First-principles data

When tetragonal K2NiCl5 (I4mm) is calculated with HSE06 hybrid DFT, the magnetic moment is 0.12 μB/atom.

We ran HSE06 hybrid DFT on tetragonal Fe2PtPdNi2 (P4/mmm) (remark: doubtful: the cells may be in different spin or electronic states, so their differences needn't come from the stated change) and found that its magnetic moment is 1.53 μB/atom.